Simulation summary

cubic cobalt disilicide (Fm-3m, No. 225), P trapped at a vacancy of Si, P coordinated by 4 Co and 6 Si, vacancy formation energy included, P referenced to P2 gas and removed Si to elemental Si | RPBE on rescaled r2SCAN geometries (remark: not checked against measurements) | solution energy (without zero-point energy) -0.55 eV | solution energy (with zero-point energy from r2SCAN) -0.52 eV
earliest intermediate in the solution-phase (aqueous) Si-Si bond cleavage of SiH2F-SiH3 (silicon cluster model) by NH2O⁻, 3 further explicit waters, etchant at 1 mol/L, associative path; at this point: adduct | ωB97M-V/SMD//B3LYP-D4 | Si-Si Wiberg bond order (bond to the leaving group) 0.94 | intrinsic atomic orbital charge on the central Si 0.93 e | intrinsic atomic orbital charge on the leaving Si 0.30 e | Si-O Wiberg bond order (new bond) 0.47
monoclinic hafnia (P21/c, No. 14), S_{O}-Zr_{Hf} pair, charge +1, spin 1/2, on the O site with 3 Hf at a mean 2.08 Å, about C1 symmetry, nucleus: O with 3 Hf at 2.08 to 2.14 Å, 2.58 Å from the atom with the most spin | HSE06 (remark: this charge is never the stable one) | principal ¹⁷O hyperfine value (smallest in size) -1.31 MHz | principal ¹⁷O hyperfine value (middle in size) -1.53 MHz | principal ¹⁷O hyperfine value (largest in size) -14.9 MHz | core-polarization part of the isotropic ¹⁷O hyperfine coupling 3.50 MHz
CH3CH(CH3)CH3 adsorbed on Al/Cu-terminated θ-CuAl2(101) | r2SCAN+rVV10//rev-vdW-DF2 (remark: the same calculation in rev-vdW-DF2 missed its lab check) | adsorption energy (negative if bound) -0.34 eV | formation energy (against CH4(g) and H2(g)) 1.81 eV
4H-silicon carbide (P63mc, No. 186), B_{Si}-Cl_{C} pair, 4H polytype, charge +1, spin 1/2, on the hexagonal site of C and the quasi-cubic site of Si, about C1 symmetry, nucleus: Si with 4 C at 1.87 to 1.90 Å, 3.14 Å from the atom with the most spin | DD-PBE0 on HSE06 geometries | net spin on the atom (in its Voronoi cell) 0.014 electrons
Al(CH3CH(CH2)CH3)F* decomposition to Al(CH3CH(CH2)CH3)* + F* on the aluminum-terminated (100) surface of NiAl | optB88-vdW//rev-vdW-DF2 (remark: this method puts whole depositions too far uphill) | reaction energy (each species adsorbed separately) -0.40 eV
Si-Si oxidation in SiHF2-SiH3 (Si cluster model) by aqueous H2O2 + HCl, stepwise oxidation by 1 molar preassociated etchant with 3 added explicit waters | DLPNO-CCSD(T)/CBS//B3LYP-D4 plus ωB97M-V/SMD solvation (remark: this method missed its lab check) | Gibbs energy barrier at 25 °C (largest rise from the reactants or any minimum reached first) 78.0 kJ/mol | log10 of the Eyring rate per bond in s⁻¹ (25 °C, 1 mol/L of preassociated etchant) -0.9
reaction Al(N(CH3)2)(acac)* → Al(acac)* + N(CH3)2* on Al/Cu-terminated η2-CuAl(001) (axes b < c < a), acac: acetylacetonate | RPBE//rev-vdW-DF2 (remark: this method puts whole depositions too far uphill) | reaction energy (each species adsorbed separately) 0.44 eV